r2SCAN+rVV10 run on Rb2OsCl4F2 (I4/mmm), 189Os Mössbauer parameters finished: nuclear quadrupole coupling constant of osmium = 16.51 mm/s, osmium electric field gradient (Vzz) = 23.2 ×10²¹ V/m², asymmetry parameter of the electric field gradient at Os = 0.00
r²SCAN run on omeiite (OsAs2) (Pnnm), 189Os Mössbauer parameters finished: nuclear quadrupole coupling constant of osmium = 26.32 mm/s, osmium electric field gradient (Vzz) = 37.0 ×10²¹ V/m², asymmetry parameter of the electric field gradient at Os = 0.56
r²SCAN run on triple perovskite NaBa3Os2O9, 189Os Mössbauer parameters finished: nuclear quadrupole coupling constant of osmium = -3.83 mm/s, osmium electric field gradient (Vzz) = -5.38 ×10²¹ V/m², asymmetry parameter of the electric field gradient at Os = 0.00
r²SCAN run on Ba5Os2O9Br2 (P63/mmc), 189Os Mössbauer spectrum finished: nuclear quadrupole coupling constant of osmium = 2.73 mm/s, osmium electric field gradient (Vzz) = 3.83 ×10²¹ V/m², asymmetry parameter of the electric field gradient at Os = 0.05